amorphous In-Ga-O with In:Ga = 1:2, O atom (bonded to 1 In and 2 Ga; to 2 Ga without the defect; 2.44 Å from the defect) at interstitial H (charge -1; as H on metal; nearest metals Ga at 1.8 Å, In at 1.9 Å, In at 2.7 Å, Ga at 2.9 Å and Ga at 3.4 Å) | DFT (r2SCAN) (remark: not checked against measurements; a learned potential made the glass; usually not the lowest form at this charge; without the cell's charged background, about 0.2 eV higher per unit of positive charge; with the core hole its sign may differ) | O 1s BE shift (initial state only) vs. mean O BE of the defect-free film -0.60 eV | initial-state O 1s core-level binding energy shift relative to the same atom in the defect-free structure -0.30 eV
SiClI3 adsorbate on Ru/Si-terminated RuSi(110) in the CsCl structure | optB88-vdW//rev-vdW-DF2 (remark: the same calculation in rev-vdW-DF2 missed its lab check on binding energies; some starts fell apart, so it may be short-lived) | G_ads (harmonic), 10 Pa, 200 °C 0.11 eV | G_ads (harmonic), 10 Pa, 300 °C 0.37 eV | G_ads (harmonic), 10 Pa, 400 °C 0.63 eV
gaseous RhCp(PF3), name: (cyclopentadienyl)(trifluorophosphine)rhodium | PBE0-D3(BJ)//ωB97X-D3(BJ) (remark: a ground state's spin is unsure) | singlet–triplet electronic energy gap (ET − ES) -0.02 eV
decomposition of surface-bound HCOOH to surface-bound COOH and hydrogen adatom on Cu(111) | harmonic transition-state theory on r2SCAN+rVV10//rev-vdW-DF2 (remark: the same calculation in rev-vdW-DF2 missed its lab check on barriers) | 200 °C forward rate constant, log10(k/s⁻¹) 2.7 | 300 °C forward rate constant, log10(k/s⁻¹) 4.4 | 400 °C forward rate constant, log10(k/s⁻¹) 5.6 | log10 of the site-normalized backward rate constant in s⁻¹ at unit coverages, 300 °C 5.9 | log10 of the reactive sticking coefficient at 300 °C -6.4
hydrogen interstitial (H_i) in low-density amorphous InGaZnO4, density 5.24 g/cc, charge state q = -1, hydroxyl with r(O–Ga) = 1.93 Å, r(O–In) = 2.09, 2.61 Å and r(H···O) = 1.59 Å to the next O | DFT (r2SCAN) (remark: a learned potential made the glass; this method's wavenumbers just missed their lab check) | O-H stretching mode frequency (harmonic) 2798 1/cm | O–H bond length 1.011 Å | Bader atomic charge of H 0.64 e
amorphous Si3N4 with 4.3 NH2 and 4.3 NH per nm², carrying the product of Ru(tmm)(CO)3 → Ru(tmm)(CO)2* + CO, reaction Ru(tmm)(CO)2* + H2 → RuH(CO)2(tmm·H)* (and then RuC6H8O2 leaves to the gas), lateral cell area: 1.16 nm² | optB88-vdW//r2SCAN+rVV10 (remark: not checked against measurements; its edge-sharing tetrahedra may be unusually reactive; one patch of a glass that a learned potential made; the slab has a lower form) | ΔE‡ (from the adsorbed state) 0.95 eV | ETS relative to the separated reactants 0.83 eV | adsorbed-product state energy with respect to the isolated reactants (with annealing of the surface) -0.18 eV | overall reaction energy, separated reactants to separated products (annealed surface) 0.54 eV | desorption energy of the gaseous by-product 0.72 eV
Ni adatom layer on Ni/Si-terminated NiSi(111), simulation cell of 1.16 nm² in the surface plane | rev-vdW-DF2 | work function at a coverage of 0.9 per nm² 4.92 eV | Δq_Bader per adsorbate (mean, negative for electron gain) at 0.9 nm⁻² -0.32 e | work function at a coverage of 2.6 per nm² 4.92 eV | Δq_Bader per adsorbate (mean, negative for electron gain) at 2.6 nm⁻² -0.32 e | work function at a coverage of 5.2 per nm² 4.71 eV | Δq_Bader per adsorbate (mean, negative for electron gain) at 5.2 nm⁻² -0.41 e
gaseous SiMe3(NHtBu)⁺, doublet, cation of: (tert-butylamino)trimethylsilane | ωB97X-D3(BJ) | distance from central Si to ligand C 1.854 Å | Si-N internuclear distance 1.865 Å | minimum bond angle θ(C–Si–C) 113 degrees | widest angle at silicon between two Si–C bonds 115 degrees | smallest angle subtended at silicon by its carbon and nitrogen neighbours 101 degrees | widest C–Si–N angle 107 degrees
amorphous In-Ga-Zn-O (In:Ga:Zn = 4:2:3), In atom (bonded to 6 O at 2.09 to 2.45 Å), quenched, defect-free, sample ID 2 | HSE06 on r2SCAN geometries (remark: such values missed their lab check, which had only other elements; a learned potential made the glass) | C_Q (e²qQ/h) of ¹¹⁵In 214 MHz
amorphous In-Ga oxide (In:Ga = 1:5), Ga atom (bonded to 5 O at 1.83 to 2.04 Å), defect-free, quenched sample 1 | HSE06 on r2SCAN geometries (remark: such values missed their lab check; a learned potential made the glass) | C_Q (e²qQ/h) of ⁷¹Ga -25.9 MHz
bare W(110) surface, dichlorobis(cyclopentadienyl)hafnium adsorbed on a full inhibitor layer of aniline (bound by aniline → C6H6N* + ½ H2; 2.0 per nm²), less one molecule per cell,, A = 1.48 nm², P = 10 Pa | transition-state theory on r2SCAN+rVV10 (remark: not checked against measurements; with estimated vibrations) | log10 θeq of the intact molecule at 250 °C, neglecting reactions 0.0
amorphous Ga-Zn-O with Ga:Zn = 1:5, O atom (bonded to 3 Zn; to 5 Zn without the defect; 3.90 Å from the defect) at interstitial H (charge +1; as a hydroxyl; nearest metals Zn at 2.3 Å, Zn at 2.4 Å, Zn at 2.5 Å, Zn at 2.7 Å and Zn at 3.0 Å) | DFT (r2SCAN) (remark: not checked against measurements; a learned potential made the glass; without the cell's charged background, about 0.2 eV higher per unit of positive charge; with the core hole its sign may differ) | O 1s BE shift (initial state only) vs. mean O BE of the defect-free film -0.26 eV | initial-state O 1s core-level binding energy shift relative to the same atom in the defect-free structure 0.10 eV